{"formula": "CoNa2S2", "sg": "Ibam", "xc": "GGA-PBEsol", "formation enthalpy [eV per atom]": -0.7}
{"formula": "Si3GeC6", "sg": "Cm", "case": "-1.2% uniaxial strain along [100]", "xc": "r²SCAN", "calculated Eg (direct) [eV]": 1.426}
{"formula": "Ge2TeS3", "sg": "C2", "case": "[010] axis strained uniaxially by +0.5%", "xc": "r²SCAN", "electron effective mass m* [m_e]": 0.77}
{"formula": "Fe2HfO", "sg": "Cmmm", "case": "two-up, one-down spin sequence", "xc": "GGA-PBEsol", "magnetization M [μ_B/atom]": 0.4}
{"formula": "LiC2O2", "sg": "C2/m", "xc": "MACE-MPA-0 (machine-learned potential)", "G_VRH [GPa]": 18.18, "Hill-averaged Young's modulus [GPa]": 48.32, "Poisson's ratio (Voigt–Reuss–Hill average)": 0.329, "longitudinal wave velocity of the polycrystalline aggregate [km s⁻¹]": 6.324, "vt (polycrystal) [km s⁻¹]": 3.195, "θD from the mean sound velocity [K]": 469.3}
{"formula": "RuV2", "sg": "I4/mmm", "xc": "HSE12s", "calculated electronic band gap [eV]": 0.0}
{"formula": "In2B4AsPSb4", "sg": "Cm", "xc": "r²SCAN", "volume [A^3/atom]": 21}
{"formula": "BiCuRb2Cs3Sb", "sg": "R3m", "xc": "GGA-PBEsol", "volume [A^3/atom]": 41}
{"formula": "GaCuSb", "sg": "I4mm", "xc": "rVV10", "lowest zone-center optical phonon frequency (negative if imaginary) [1/cm]": -26.68}
{"formula": "Mg2LaTaO6", "sg": "R-3", "xc": "mBJ", "remark": "doubtful", "electron effective mass m* [m_e]": 3.81}
{"formula": "TaRu4Ge3", "sg": "I4/mmm", "xc": "PET-OMat-S (machine-learned potential)", "volume [A^3/atom]": 15}
{"formula": "PbCdAsSb", "sg": "I2_12_12_1", "xc": "LDA", "average DOS within approximately ±0.2 eV of the Fermi level [states/eV per atom]": 0.126}